Simulation summary

compound  symmetry  system  functional  remark  electron work function [eV]  observed
Pd6SnSb2  P-62m, #189  (10-10) slab, 6.4 Å thick  WC  -  4.49  -
Sn3GeS4Se4  -  S-site N (site 3 of 4) in a sheet, sublattice concentration 1/12  optPBE-vdW  -  6.17  -
CaZnPb  P63mc, #186  (11-20) slab, 11.8 Å thick  DFT (r2SCAN)  doubtful  3.63  -
LaNiSb  P63/mmc, #194  (11-20) slab, 10.9 Å thick  r2SCAN+rVV10  -  3.69  -
TaMn2Si  Fm-3m  (110) surface, 8.2 Å film  DFT (PBEsol)  -  4.62  -
GeTe  P4/m, #83  (110) slab, 13.8 Å thick  AM05  -  4.29  GeTe (R3m): work function = 4.8 eV (2e+20 carriers per cm³, p-type, from Al-Al2O3-GeTe junction, tunnelling)
LaIrAs2  R-3m, #166  (11-20) slab, 8.1 Å thick  DFT (PBEsol)  -  3.88  -
CaIrSn  P4/nmm, #129  (100) slab, 11.0 Å thick  TASK  -  2.99  -